1. HgAs₂O₆ in P-31m, +2.25% biaxial strain in the (0001) plane, other dimensions held: GGA-PBEsol mean distance to the closest neighbouring atom 1.936 Å, smallest first-neighbour distance of arsenic 1.876 Å, maximum first-shell As–neighbour separation r_max 1.876 Å
2. AuAlSeTe in R3m, on the lattice of AuGaSeTe: GGA-PBEsol mean distance to the closest neighbouring atom 2.479 Å, average distance from the Al site to its first coordination shell 2.347 Å
3. HfZrNbN₃ in P3m1, +1.5% biaxial strain in the (0001) plane, other dimensions held: GGA-PBE mean distance to the closest neighbouring atom 2.261 Å, smallest first-neighbour distance of nitrogen 2.249 Å, maximum first-shell N–neighbour separation r_max 2.347 Å
4. Ni₄Cu₃Sn₇ in P3m1, on the lattice of Ni4Cu3In7: GGA-PBEsol mean distance to the closest neighbouring atom 2.660 Å, average distance from the Sn site to its first coordination shell 3.191 Å
5. W₂ReO₉ in Cmmm, +1.5% uniaxial strain along [100], other dimensions held: GGA-PBE mean distance to the closest neighbouring atom 1.909 Å, smallest first-neighbour distance of rhenium 1.903 Å, maximum first-shell Re–neighbour separation r_max 1.910 Å
6. monoclinic HfO2 in P21/c, +3% uniaxial strain along [010], other dimensions held: GGA-PBE mean distance to the closest neighbouring atom 2.102 Å, smallest first-neighbour distance of oxygen 2.070 Å, maximum first-shell O–neighbour separation r_max 2.328 Å
7. NbCrSi in P-62m, on the lattice of NbCrGe: GGA-PBEsol mean distance to the closest neighbouring atom 2.496 Å, mean distance d_avg of the 9 nearest atoms from the Si site 2.560 Å
8. Na2O in Pn-3m, on the lattice of Ag2O: DFT-LDA mean distance to the closest neighbouring atom 2.009 Å, mean distance d_avg of the 2 nearest atoms from the Na site 2.009 Å
9. T′-La2CuO4 in I4/mmm, +1.5% uniaxial strain along [100], other dimensions held: GGA-PBEsol mean distance to the closest neighbouring atom 2.201 Å, smallest first-neighbour distance of copper 1.981 Å, maximum first-shell Cu–neighbour separation r_max 2.010 Å
10. ordered Zr₀.₅Ti₀.₅Si₂ in F222, +3% shear strain between [100] and [010]: GGA-PBEsol mean distance to the closest neighbouring atom 2.583 Å, smallest first-neighbour distance of silicon 2.567 Å, maximum first-shell Si–neighbour separation r_max 3.311 Å
11. SnPbSi6 in P-42m, on the lattice of SnGeSi6: GGA-PBE mean distance to the closest neighbouring atom 2.399 Å, mean distance d_avg of the 4 nearest atoms from the Pb site 2.568 Å
12. Sc2Zr3Al3 in Amm2, on the lattice of Lu2Zr3Al3: GGA-PBE mean distance to the closest neighbouring atom 3.036 Å, mean distance d_avg of the 12 nearest atoms from the Sc site 3.151 Å
13. t-ZrO₂: DFT-LDA (remark: doubtful) mean distance to the closest neighbouring atom 2.069 Å
14. MgCdZnO₃ in Cm, +3% uniaxial strain along [001], other dimensions held: GGA-PBEsol mean distance to the closest neighbouring atom 2.026 Å, smallest first-neighbour distance of oxygen 1.982 Å, maximum first-shell O–neighbour separation r_max 2.221 Å
15. Mn₂AsPSe₆, freestanding sheet: GGA-PBEsol mean distance to the closest neighbouring atom 2.381 Å, vertical distance between the top and bottom atoms 3.260 Å, length of lattice vector a 6.332 Å, average distance from the Se site to its first coordination shell 2.437 Å
16. CoNi₇Al₈ in Pmmm, +1% biaxial strain in the (001) plane, other dimensions held: GGA-PBE mean distance to the closest neighbouring atom 2.514 Å, smallest first-neighbour distance of nickel 2.513 Å, maximum first-shell Ni–neighbour separation r_max 2.526 Å